chlorinated α-Al₂O₃(0001) with surface densities of 5.1 nm⁻² terminal Cl and 5.1 nm⁻² bridging OH, reaction O-H* + BCl3 → O-BCl2* + HCl (first ligand exchange), cell area 1.37 nm²
functional: rev-vdW-DF2//r²SCAN+rVV10
remark: not checked against measurements
binding energy of the reactant to the surface (negative if bound): -0.21 eV
reaction energy from separated reactants to separated products at the most favorable site found: 0.90 eV

H/Si₀.₅Ge₀.₅(100)-(2×1) at a coverage of one H on each dimer atom, etch step (*Ge)(*GeH)(*Si)Si(OH) + H2O(g) → (*Ge)(*Si)Si(OH)2 + *GeH2 (H2O breaking the Si-Ge dimer bond), Si site with initial bond lengths Si–O 1.66 Å, Si–Si 2.36 Å, Si–Ge 2.40 and 2.46 Å, cleavage of the 2.46 Å bond, 1.22 nm² surface cell
functional: RPBE//r²SCAN+rVV10
remark: not checked against measurements; one random arrangement of the alloy
adsorption energy ΔE_ads of the unreacted species (more negative = more strongly bound): -0.15 eV

unpassivated clean AlSb(110) surface, reaction GaCl3(g) → GaCl2* + Cl* (dissociative adsorption; GaCl2 goes to the Sb atom and Cl to the Al atom) at two bonded surface atoms (bare Al and bare Sb), 1.61 nm² supercell
functional: rev-vdW-DF2//r²SCAN+rVV10
remark: not checked against measurements
E_ads of the unreacted molecule (negative = bound): -2.34 eV

a-Si₂N₂O with coverages of 1.7 nm⁻² for NH₂, 3.4 nm⁻² for OH and 3.4 nm⁻² for NH, etch step (*N)(*O)2Si(OH) + H2O(g) → (*N)(*O)Si(OH)2 + *OH (H2O breaking the Si-O back bond, with a neighbouring group of the surface as the proton's relay), Si center with bond distances of 1.62, 1.63 and 1.63 Å to O and 1.71 Å to N before reaction, 1.63 Å bond cleaved, 1.18 nm² simulation cell
functional: RPBE//r²SCAN+rVV10
remark: not checked against measurements; one patch of a glass that a learned potential made; one site of one small amorphous model; the surface is metastable, as it has a lower form
adsorption energy ΔE_ads of the unreacted species (more negative = more strongly bound): -0.56 eV
relative energy of the product at the best site found (separated reactants as zero): 0.24 eV

bare Si(100), with buckled dimers (p(2×2)), reaction HfCp(NMe2)3 → Hf(C5H5)(NMe2)2* + NMe2* (dissociative adsorption), 1.18 nm² cell
functional: HSE06-D3(BJ)//r²SCAN+rVV10
remark: not checked against measurements
E_ads of the unreacted molecule (negative = bound): -2.36 eV

α-cristobalite SiO₂(101) surface with 4.9 single silanol groups/nm², reaction O-SiH2(NEt2)* + NH2 → O-SiH2(NEtCHMe)* + NH3 (hydrogen abstraction by a radical; following O-H* + SiH2(NEt2)2 → O-SiH2(NEt2)* + HNEt2; the grafted Si is bonded to one O of the surface), cell area 1.63 nm²
functional: HSE06-D3(BJ)//r²SCAN+rVV10
remark: not checked against measurements
binding energy of the reactant to the surface (negative if bound): -0.40 eV

amorphous Ta₂O₅ with 4.7 OH/nm², reaction O-H* + AlCl3 → O-AlCl2* + HCl (first ligand exchange), 1.27 nm² supercell
functional: HSE06-D3(BJ)//r²SCAN+rVV10
remark: not checked against measurements; one patch of a glass that a learned potential made; other bonds change too
E_ads of the unreacted molecule (negative = bound): -3.02 eV

clean InN(000-1)-2×2 with In adatoms, reaction GaCl3(g) → GaCl2* + Cl* (dissociative adsorption; GaCl2 goes to the In adatom and Cl to the N rest atom) at an adatom and the nearest rest atom (bare In and bare N), 1.30 nm² cell
functional: rev-vdW-DF2//r²SCAN+rVV10
remark: not checked against measurements
E_ads of the unreacted molecule (negative = bound): -3.71 eV
reaction energy ΔE, separated reactants → product: -0.94 eV

Ge(100)(2×1) with two Br atoms per dimer (one on each Ge), etch step (*Ge)2(*GeBr)GeBr + HF(g) → (*Ge)2GeBrF + *GeHBr (HF breaking the Ge-Ge dimer bond), cell area 1.28 nm²
functional: RPBE//r²SCAN+rVV10
remark: not checked against measurements
adsorption energy ΔE_ads of the unreacted species (more negative = more strongly bound): 0.28 eV
ΔE (separated reactants → product): 1.24 eV
relative energy of the product at the best site found (separated reactants as zero): 1.27 eV

hydroxylated monoclinic HfO₂(-111) surface bearing 2.3 terminal OH, 2.3 bridging OH and 2.3 H₂O per nm², reaction O-H* + Si2Cl6 → O-Si(SiCl3)Cl2* + HCl (first ligand exchange; SiCl3 = trichlorosilyl), cell area 1.31 nm²
functional: rev-vdW-DF2//r²SCAN+rVV10
remark: not checked against measurements; includes a rearrangement of the surface; other bonds change too
binding energy of the reactant to the surface (negative if bound): -0.73 eV

clean (2×2)-reconstructed InP(111)A surface, reaction GaCl3(g) → GaCl2* + Cl* (dissociative adsorption; GaCl2 goes to the P atom and Cl to the In atom) at two bonded surface atoms (bare In and bare P), 1.80 nm² supercell
functional: RPBE//r²SCAN+rVV10
remark: not checked against measurements
E_ads of the unreacted molecule (negative = bound): -1.00 eV
energy change from the separated reactants to the product, at the best site located: 0.65 eV

otherwise clean GaAs(111)A with the 2×2 reconstruction, reaction PH3(g) + CH3* → PH2* + CH4(g) (exchange with a surface group; the molecule's H atom bonds to the surface group's C atom, and the rest of the molecule stays on the surface) at a surface Ga atom, H bonded to a neighbouring As, A = 1.66 nm² per cell
functional: ωB97M-V//r²SCAN+rVV10
remark: not checked against measurements
E_ads of the unreacted molecule (negative = bound): -0.60 eV
reaction energy from separated reactants to separated products: -0.71 eV
E(adsorbed products) − E(separated reactants), before desorption: -0.91 eV
energy of desorption of the gaseous product: 0.20 eV

α-AlF3(01-12) at its fivefold site, ligand transfer F* + SOCl2 → Cl* + SOFCl, which hands Cl to a top Al atom (originally bonded to 5 F), 1.92 nm² cell
functional: RPBE//r²SCAN+rVV10
remark: not checked against measurements
adsorption energy E_ads prior to reaction, with negative values for exothermic adsorption: -0.37 eV
energy of the adsorbed products relative to the separated reactants, before desorption: 0.94 eV

3C-SiC(001)-2×1 with H on all other surface sites, reaction SiH3Cl(g) → SiH3* + Cl* (dissociative adsorption) at the two atoms of one dimer (bare Si and bare Si), 1.52 nm² supercell
functional: rev-vdW-DF2//r²SCAN+rVV10
remark: not checked against measurements
E_ads of the unreacted molecule (negative = bound): -0.54 eV
reaction energy ΔE, separated reactants → product: -2.81 eV

bare wurtzite ZnO(10-10), reaction H2 → H* + H* (dissociative adsorption), cell area 1.34 nm²
functional: r²SCAN+rVV10
remark: not checked against measurements
binding energy of the reactant to the surface (negative if bound): -0.22 eV
energy of reaction from the separated reactants to the product, minimized over the sites tried: -0.65 eV

adsorbate-free rutile-type TiO₂(110), etch step SF6(g) → F (on 1 Ti) + SF5 (on 1 O) (SF6 breaking its S-F bond), 1.15 nm² supercell
functional: r²SCAN+rVV10
remark: not checked against measurements; sensitive to the slab's thickness
adsorption energy E_ads prior to reaction, with negative values for exothermic adsorption: -0.49 eV
ΔE_rxn (separated reactants → product): -1.64 eV

otherwise clean GaN(11-20), reaction N2H4(g) + C2H5* → N2H3* + C2H6(g) (exchange with a surface group; the molecule's H atom bonds to the surface group's C atom, and the rest of the molecule stays on the surface) at a surface Ga atom, a neighbouring N bears H, 1.14 nm² cell
functional: rev-vdW-DF2//r²SCAN+rVV10
remark: not checked against measurements
E_ads of the unreacted molecule (negative = bound): -1.93 eV
reaction energy from separated reactants to separated products: -0.56 eV
reaction energy at the most stable site found, from separated reactants to separated products: -1.23 eV
E(adsorbed products) − E(separated reactants), before desorption: -0.84 eV
energy of desorption of the gaseous product: 0.28 eV

bare beta-Ga₂O₃(010), ligand transfer O* + Hacnac → O-H* + acnac* (acnac = 4-iminopent-2-en-2-olate), which hands acnac to a top Ga atom (originally bonded to 3 O), 1.37 nm² supercell
functional: HSE06-D3(BJ)//r²SCAN+rVV10
remark: not checked against measurements; the surface is metastable, as it has a lower form
adsorption energy E_ads prior to reaction, with negative values for exothermic adsorption: -2.53 eV
ΔE_rxn (separated reactants → product): -3.00 eV
E_product − E_reactants, with the surface in its lowest-energy form found: -3.95 eV

amorphous Si₃N₄ surface with 4.3 F/nm² and 4.3 NH/nm², etch step (*N)2(*NH)SiF + CHF3(g) → (*N)2SiF2 + *NH(CHF2) (CHF3 breaking the Si-N back bond (to *NH)), at the Si atom initially bonded to one F (1.59 Å) and three N (1.69, 1.80, 1.84 Å), 1.69 Å bond cleaved, 1.16 nm² surface cell
functional: HSE06-D3(BJ)//r²SCAN+rVV10
remark: not checked against measurements; one patch of a glass that a learned potential made; one site of one small amorphous model; the surface is metastable, as it has a lower form
adsorption energy ΔE_ads of the unreacted species (more negative = more strongly bound): -0.30 eV

non-crystalline HfOF₂, ligand transfer F* + Sn(acac)2 → acac* + SnF(acac), which hands acac to a top Hf atom (originally bonded to 6 F), 1.39 nm² supercell
functional: ωB97M-V//r²SCAN+rVV10
remark: not checked against measurements; one site of one small amorphous model
adsorption energy E_ads prior to reaction, with negative values for exothermic adsorption: -1.42 eV
reaction energy from the separated reactants to the separated products: -0.89 eV
energy of the adsorbed products relative to the separated reactants, before desorption: -1.86 eV
ΔE_des of the gaseous product: 0.97 eV

hydroxylated bixbyite In2O3(111), with 3.4 bridging OH per nm², reaction O-Sn(OMe)3* + H2O → O-Sn(OH)(OMe)2* + MeOH (co-reactant's ligand exchange; following O-H* + Sn(OMe)4 → O-Sn(OMe)3* + MeOH; the grafted Sn is bonded to two O of the surface), 1.78 nm² cell
functional: RPBE//r²SCAN+rVV10
remark: not checked against measurements
E_ads of the unreacted molecule (negative = bound): -0.65 eV
reaction energy from separated reactants to separated products: -0.13 eV
reaction energy at the most stable site found, from separated reactants to separated products: -0.09 eV
E(adsorbed products) − E(separated reactants), before desorption: 0.02 eV
energy of desorption of the gaseous product: -0.15 eV